Ta$_{4}$NbV$_{3}$ (Pmmm) was studied in r²SCAN, where its total magnetic moment per atom equals 0.00 μB/atom. Within r²SCAN+rVV10, Bi$_{24}$ZrSb$_{7}$Te$_{48}$ (Cm) is found to have a total magnetic moment per atom of 0.00 μB/atom. MgBeTe2 (I-42d) was studied in HSE06, where its total magnetic moment per atom equals 0.00 μB/atom. ZrSn2O6 (Pbcn) was studied in r²SCAN, where its total magnetic moment per atom equals 0.00 μB/atom. RuGe (P2$_{1}$3) was studied in HSE06+D3, where its total magnetic moment per atom equals 0.00 μB/atom. Within r²SCAN, eta2-CuAl (C2/m) is found to have a total magnetic moment per atom of 0.00 μB/atom. TaCoOs (P6$_{3}$/mmc) was studied in r²SCAN, where its total magnetic moment per atom equals 0.00 μB/atom. ScCuZn (Amm2) was studied in r²SCAN, where its total magnetic moment per atom equals 0.00 μB/atom. GdHg$_{2}$Sn (P4/mmm) was studied in r²SCAN, where its total magnetic moment per atom equals 0.00 μB/atom. Within r²SCAN+rVV10, NH4SnBr3 (Pnma) is found to have a total magnetic moment per atom of 0.00 μB/atom. KCuHfTe$_{3}$ (P2$_{1}$/m) was studied in r²SCAN+rVV10, where its total magnetic moment per atom equals 0.00 μB/atom. kesterite Cu$_{2}$ZnSnSe$_{4}$ was studied in r²SCAN, where its total magnetic moment per atom equals 0.00 μB/atom.